Calculated properties

Task: estimate the PBE+D3(BJ) result for BiSbI6 (space group P312).
Answer: hole mass (harmonic mean over directions) 0.915 m_e, shear modulus (Hill average) 6.21 GPa, Young's modulus (Hill average) 15.73 GPa, elastic constant C11 25.96 GPa and elastic constant C12 8.06 GPa

Q: What does PBE+D3(BJ) give for the point defect V_Al^{0} (next to 3 Ag and 9 Al) in AgAl3 (space group C2/m) (36-atom cell, Ag-rich) (remark: doubtful: it includes the strain energy of another functional's geometry)?
A: The defect formation energy is 0.90 eV.

Task: estimate the GGA-PBE result for the point defect Al_Sb^{0} in InAlPSb (space group R3m) (28-atom cell).
Answer: density of states within about 0.4 eV of the Fermi level 0.330 states/eV per atom

Q: What does GW (G0W0@PBE) give for ordered Sn0.5Si0.5C (space group P-4m2)?
A: The calculated band gap is 1.70 eV.

Q: What does r2SCAN+SOC give for the ordered Ta0.5Nb0.5C (11-20) surface (space group R-3m) (9.4 Å film) (remark: doubtful: it includes the strain energy of another functional's geometry)?
A: The surface energy is 3.27 J/m2.

Task: estimate the r2SCAN+D3(BJ) result for K3NaTeSeO6 (space group P3).
Answer: volume 17.2 Å³/atom

Q: What does r2SCAN meta-GGA give for the CsGeBr2Cl (010) surface (space group Cm) (8.0 Å film)?
A: The electron affinity is 2.67 eV.

Task: estimate the GGA-PBEsol result for the NiCu2 (010) surface (space group Immm) (7.0 Å film).
Answer: surface energy 2.16 J/m2

Q: What does GGA-PBE give for copper silver sulfide (AgCuS) (space group Pnma)?
A: The lattice constant a is 8.340 Å, the lattice constant b is 4.024 Å and the lattice constant c is 6.642 Å.

Q: What does GGA-PBEsol give for the point defect N_O (4-fold site) in Sr2HfRuO6 (space group I4/m) (16.7% N)?
A: The density of states within about 0.4 eV of the Fermi level is 0.421 states/eV per atom, the spin polarisation near the Fermi level is 10.24 %, the net spin moment of the cell is 1.39 μB and the largest spin moment on one atom is 0.767 μB.

Q: What does WC give for the ordered NbAs0.5P0.5 (010) surface (space group Pc) (14.3 Å film)?
A: The electron affinity is 3.87 eV.

Task: estimate the GGA-PBEsol result for Ga substituting for Sn in Mg2SnSiN4 (space group I-4) (1 in 4) (remark: doubtful: it includes the strain energy of another functional's geometry).
Answer: substitution energy 0.51 eV